DFT results

compound, space group, theory, remark, result
Fe4Co5Ge, C2/m, r2SCAN, -, highest magnetic moment on any atom 3.13 μB; saturation magnetization 2.09 T; abs(P(E_F)) 19 %; min(E_non-FM) − E_FM 161 meV per magnetic atom
Ba6Mn5O16, Cmce, r2SCAN+rVV10, -, highest magnetic moment on any atom 2.38 μB; saturation magnetization 0.00 T; min(E_non-FM) − E_FM -80 meV per magnetic atom
FeRu₁₆Si₁₅, #225, r2SCAN, -, highest magnetic moment on any atom 3.34 μB; saturation magnetization 0.00 T; abs(P(E_F)) 0.00 %; min(E_non-FM) − E_FM -44 meV per magnetic atom
Sr₂Ni₉Ga, #65, r2SCAN, -, highest magnetic moment on any atom 0.64 μB; saturation magnetization 0.21 T; abs(P(E_F)) 56 %; min(E_non-FM) − E_FM 30 meV per magnetic atom
Li₃GdI₃Br₃, #146, r2SCAN+rVV10, the magnetic order is undecided, highest magnetic moment on any atom 6.98 μB; saturation magnetization 0.28 T; min(E_non-FM) − E_FM 0.0 meV per magnetic atom
Heusler Ru2MnSi, Fm-3m, r2SCAN, -, highest magnetic moment on any atom 3.29 μB; saturation magnetization 0.00 T; abs(P(E_F)) 0.00 %; min(E_non-FM) − E_FM -79 meV per magnetic atom
L10 NiCu, P4/mmm, r2SCAN, -, highest magnetic moment on any atom 0.37 μB; saturation magnetization 0.19 T; abs(P(E_F)) 57 %; min(E_non-FM) − E_FM 7 meV per magnetic atom
Zn₂MnTa₂O₈, #15, r2SCAN+U, -, highest magnetic moment on any atom 4.24 μB; saturation magnetization 0.00 T; min(E_non-FM) − E_FM -5 meV per magnetic atom
Ni11Ge2Te4, P4mm, r2SCAN+rVV10, the magnetic order is undecided, highest magnetic moment on any atom 0.17 μB; saturation magnetization 0.02 T; abs(P(E_F)) 2 %; min(E_non-FM) − E_FM 0.0 meV per magnetic atom
PtGa₁₅Se₄₀, #1, r2SCAN+rVV10, the magnetic order is undecided, highest magnetic moment on any atom 0.34 μB; saturation magnetization 0.01 T; min(E_non-FM) − E_FM 0.0 meV per magnetic atom
TlSr₂YCu₂O₇, #123, r2SCAN, -, highest magnetic moment on any atom 0.49 μB; saturation magnetization 0.00 T; min(E_non-FM) − E_FM -60 meV per magnetic atom
In₂₄WSi₂₃O₇₂, #5, r2SCAN, the magnetic order is undecided, highest magnetic moment on any atom 0.81 μB; saturation magnetization 0.01 T